With r2SCAN ΔSCF on HSE06 geometries, we obtain for a Si atom (bonded to 1 F at 1.59 Å, 1 O at 1.62 Å and 2 Si at 2.33 to 2.36 Å; bonded to the added F; 0.8 Å into the Si from the interface) at a Si dangling bond (backed by two Si and one O) with added F (charge 0; 0.2 Å into the Si from the interface) in a stack of Si(001)–SiO<sub>2</sub> interface model 3 (remark: atoms' shifts narrowly missed their lab check; one small model of the interface; the frozen core made Si's shifts 12% too large in test molecules) an E<sub>B</sub>(Si 2p, with defect) − E<sub>B</sub>(Si 2p, same atom without defect) of 1.02 eV.